Computed values

Within DFT-PBEsol, SSe<sub>3</sub>TeZn<sub>5</sub> in Imm2 is found to have a mean atomic volume of 23 A^3/atom.